ωB97M-V//PBE0-D3(BJ) predicts that the gas-phase reaction AlF3(thf) → AlF3 + THF (thf: tetrahydrofuran) (remark: this method missed its lab check) has a DH_298 (bond dissociation enthalpy) of 161.2 kJ/mol, a Gibbs free energy change of the reaction at 298 K and 1 bar of 117 kJ/mol, a Gibbs free energy change of the reaction at 500 K and 1 bar of 85 kJ/mol and a Gibbs free energy change of the reaction at 700 K and 1 bar of 55 kJ/mol. r2SCAN+rVV10 gives the band of the O-H stretch of weakly hydrogen-bonded OH bonded to Ga (5 modes per cell) on GaN(0001), with OH on three in four of the top Ga atoms and H2O on the rest (1.0 nm² cell) (remark: the slab has an unscreened polarization field) a mean bond length ⟨r⟩ of the stretching bonds of 0.970 Å, a Cartesian force constant of the bonded pair projected onto the bond axis of 46.4 eV/Å² and a H-bond length d(H···O) of 2.30 Å. rev-vdW-DF2 predicts that adsorbed HCO on Mo(110) with preadsorbed CH2CHCH2 at 2.7 per nm² (slab cell with a surface area of 1.12 nm²) has a net adsorbate charge (Bader partitioning of the electron density) of -1.24 e, a Δφ on adsorption of -0.02 eV and a highest harmonic vibrational frequency of the adsorbate of 2899 1/cm. ωB97X-D3(BJ) gives gaseous NiCl2(OMe2)⁺ (doublet, cation of: dichloro(dimethyl ether)nickel) (remark: a ground state's spin is unsure) a min. Ni-Cl distance (centre to ligand) of 2.122 Å, a longest Ni(center)–Cl(ligand) distance of 2.188 Å, a d(Ni–O) of 1.889 Å, an angle subtended at Ni by two Cl atoms of 75 °, a minimum bond angle θ(Cl–Ni–O) of 115 ° and a largest angle subtended at Ni by Cl and O of 149 °. ωB97M-V//ωB97X-D3(BJ) predicts that gaseous La(OMe)2 (name: dimethoxolanthanum) has an E(cation//cation) − E(cation//neutral) of -0.18 eV and an E(anion//anion) − E(anion//neutral) of 0.02 eV. transition-state theory with Eckart tunneling on ωB97M-V//ωB97X-D3(BJ) predicts that the gas-phase ligand-exchange reaction RuCl2(CO)3 + BH3 → RuHCl(CO)3 + BH2Cl (remark: not checked against measurements; in ωB97M-V at 300 °C it's limited by collisions, so only an upper bound; overstated, as the saddle lies below the reactants) has a log10 rate constant (cm3 molecule-1 s-1, 100 °C, high-P limit) of -9.2, a log10 rate constant (cm3 molecule-1 s-1, 200 °C, high-P limit) of -9.2, a log10 rate constant (cm3 molecule-1 s-1, 300 °C, high-P limit) of -9.1 and a log10 rate constant (cm3 molecule-1 s-1, 400 °C, high-P limit) of -9.1. r2SCAN+rVV10//rev-vdW-DF2 predicts that CH2CHCHC* → CHCHCHC* + H* on Rh(211) (remark: not checked against measurements; the slab's lower magnetic state isn't used) has a reaction energy relative to isolated adsorbed species, without coadsorbate interactions of -0.13 eV. r2SCAN+rVV10 predicts that anion-doped polar o-ZrO2 with 3.12% of the anion sites occupied by N and 1.56% of the O sites vacant as charge compensation (single-domain (001)-oriented film, +2% biaxial strain, Zr32O61N2 supercell, axis 1 along the long axis, axis 3 along the polarization referenced to fluorite) (remark: not checked against measurements) has a C44 of 78 GPa, a C55 of 68 GPa and a C66 of 95 GPa. r2SCAN+rVV10 gives Ta(NtBu)(NEt2)3 adsorbed on bare C54-TiSi2(001) (non-dissociative adsorption, θ = 0.64 nm⁻²) (remark: partly dissociated, with a bond stretched by over 18%; the thin slab distorts; the surface is metastable, as it has a lower form; at best metastable, as a reacted form is lower in r2SCAN+rVV10; a bond of the surface opens) a Bader net charge on the adsorbed molecule or its fragments of -0.41 e and a ΔΦ of -0.73 eV. LDA on r2SCAN+rVV10 geometries predicts that the 180° domain wall on (010) in polar orthorhombic (Pca21) Hf0.964La0.018Ta0.018O2 (with the tetragonal pattern reversed and the polar layers in register, which is locally Pbca, one random arrangement of 168 sites) (remark: not checked against measurements) has an EDW of -33 mJ/m². HSE gives H at an interstitial site (H_i) in zinc-blende BP (F-43m) a distance between H and its nearest neighbor B in the +1 charge state of 1.26 Å and a distance between H and its nearest neighbor B in the 0 charge state of 1.23 Å. r2SCAN+rVV10 gives wurtzite Al0.75Sc0.25N with Ca on 2.08% of the cation sites and Si on 2.08% of the cation sites (stress-free, one quasi-random Al34Sc12SiCaN48 cell, single domain) an electronic (clamped-ion) part of the piezoelectric coefficient e33 of -0.51 C/m2, an e33 − e33^(0), with e33^(0) the clamped-ion term of 2.66 C/m2 and an elastic stiffness coefficient C33, clamped-ion contribution of 387 GPa. r2SCAN-D4//ωB97X-D3(BJ) predicts that gas-phase AgCl(CO) fragmenting into Ag(CO) and atomic chlorine (remark: not checked against measurements) has a bond dissociation energy at 0 K of 4.39 eV. r2SCAN-D4//ωB97X-D3(BJ) gives gaseous TaClBr2⁻ (quartet, anion of: dibromochlorotantalum) an electronic spin-state splitting E_doublet − E_quartet of 0.28 eV. HSE06 on r2SCAN geometries gives an O atom (bonded to 4 Zn; 3.75 Å from the defect) at an O vacancy holding two H (charge +2; as one H on metal and a hydroxyl; the missing O was bonded to 1 In and 3 Zn; nearest metals Zn at 1.9 Å, Zn at 1.9 Å, In at 2.4 Å, Zn at 2.5 Å and Zn at 3.0 Å) in amorphous In-Zn mixed oxide with a molar In-to-Zn ratio of 1:3 (remark: such values missed their lab check; a learned potential made the glass) a ¹⁷O quadrupole coupling constant (C_Q) of 0.94 MHz. LDA predicts that Ga-substituted wurtzite Al0.75Sc0.25N (8.33% cation-site substitution) (fully relaxed Al32Sc12Ga4N48 supercell, one special quasi-random structure) (remark: the same calculation in r2SCAN+rVV10 missed its lab check) has a high-frequency dielectric constant perpendicular to the c axis of 5.24 and an electronic dielectric constant along [0001] of 5.49. ωB97X-D3(BJ) predicts that gaseous AlMe2(OiPr)⁻ (doublet, anion of: isopropoxodimethylaluminium (DMAI)) (remark: the ion is at best metastable) has a q_Hirshfeld(Al) of 0.12 e, a Hirshfeld charge per methyl ligand of -0.34 e, an OiPr Hirshfeld charge of -0.43 e, a Hirshfeld atomic spin population of aluminum of 0.73, a lowest methyl ligand spin population (Hirshfeld) of 0.08 and a highest Hirshfeld spin population on one methyl ligand of 0.10. LC-ωPBE-D3(BJ)/SMD//B3LYP-D4 gives the aqueous reaction HCl + Zr(OH)3(OZrF(OH)2) → ZrFCl(OH)2 + Zr(OH)4 (undissociated molecules at 1 mol/L in pure water, no explicit solvent) (remark: checked against only a few measurements) a reaction free energy at 25 °C of -26.6 kJ/mol. transition-state theory on rev-vdW-DF2//r2SCAN+rVV10 predicts that the reaction RuO4 → RuO3* + O* at a full inhibitor layer of butylamine (bound by BuNH2 → C4H10N* + ½ H2; 6.1 per nm²), less one molecule per cell, on bare Cu(111) slab (surface cell area 1.48 nm², p = 10 Pa) (remark: not checked against measurements; from a constrained structure, not a true saddle; with estimated vibrations) has an Arrhenius Ea of the reaction from the adsorbed state at 250 °C of 0.72 eV, a lg(k/s⁻¹) for the reaction starting from the adsorbed state, 250 °C of 6.3, a log10 of the rate constant of the reverse reaction in s⁻¹ at 250 °C of 12.6 and a log10 of the forward rate per site in s⁻¹ at 250 °C, ignoring the reverse reaction of 4.2. PBE0-D3(BJ) on r2SCAN+rVV10 geometries gives one H2O molecule in non-crystalline SiOₓ of composition x = 1.5 (Si44O66 cell) (at the bottleneck of one simulation cell, within a ring of 8 Si and 6 O, centered 2.11 Å from the nearest atom of the unperturbed glass, shortest contact H···O 1.64 Å) (remark: not checked against measurements; the glass is a bond-switching model) a permeation barrier (highest point on the lowest-barrier path through the glass, relative to the free gas) of 0.50 eV and an activation energy for diffusion, from the most stable site to the top of the easiest path through the glass of 1.08 eV. r²SCAN predicts that Al on Zr's site paired with one Zr vacancy in ZrAl (Cmcm) (remark: this method missed its lab check on diffusion in compounds; its lowest form is Al vacancy plus 2 × Al on Zr's site; uses lower magnetic states in which it wasn't relaxed) has an Esp − E_unrec (∥ c), saddle point minus unreconstructed defect of 1.59 eV. ωB97M-V//r2SCAN+rVV10 with a CCSD(T) cluster correction gives the reaction OH* + toluidine → C7H8N* + H2O (toluidine = p-toluidine) on non-crystalline SiO2 with 4.1 surface OH groups per square nanometer (in-plane cell area 1.45 nm²) (remark: r2SCAN+rVV10 missed its lab check on barriers; one patch of a glass that a learned potential made; the slab has a lower form) a transition-state energy relative to the separated reactants of 0.70 eV. HSE06 on r2SCAN geometries gives an O atom (neighbours Ga at 1.86 Å (which has 3 O), Ga at 1.86 Å (4 O), Ga at 2.18 Å (4 O); 2.16 Å from the defect) at an O vacancy (charge +1; the missing O was bonded to 3 Ga; nearest metals Ga at 1.2 Å, Ga at 1.8 Å, Ga at 3.3 Å, Ga at 3.6 Å and Ga at 3.6 Å) in amorphous In-Ga mixed oxide with a molar In-to-Ga ratio of 1:5 (remark: not checked against measurements; a learned potential made the glass; this form is never the stable one in HSE06) an oxygen-17 isotropic hyperfine coupling (HFC) of -233 MHz, a principal value of A(¹⁷O) with the smallest magnitude of -215 MHz, a principal ¹⁷O HFCC (middle in magnitude) of -215 MHz and a ¹⁷O hyperfine coupling Azz (largest-magnitude principal value) of -268 MHz. HSE06-D3(BJ)//r2SCAN+rVV10 with a CCSD(T) cluster correction predicts that the etch step (*Si)(*SiH)2Si(OH) + H2O(g) + NH3(g) → (*Si)(*SiH)Si(OH)2 + *SiH2 + NH3(g) (H2O breaking the Si-Si chain bond, with NH3 as the proton's relay) on Si(110), with one H on each top Si atom (1.25 nm² cell) (remark: r2SCAN+rVV10 missed its lab check on barriers) has a forward barrier from the adsorbed state of 2.54 eV, a transition-state energy relative to the separated reactants of 1.73 eV and a backward barrier from the surface-bound products of 1.99 eV.